Simulation summary

Within TM, Ba2RhAu (R3m) is found to have a density of states within about 0.2 eV of the Fermi level of 0.864 states/eV per atom.
Within r2SCAN+D3(BJ), CSe2 (P42/mnm) (at 2 GPa) is found to have a volume of 25.2 Å³ per atom.
the Gd-Pd-Ga compound GdPd2Ga3 (P6/mmm) was studied in SevenNet-l3i5 (machine-learned potential), where its lowest optical phonon at the zone centre (negative if imaginary) equals -50.09 cm⁻¹.
Br (elemental bromine) (I-43m) was studied in GLLB-SC, where its mean electron mass equals 0.92 electron masses.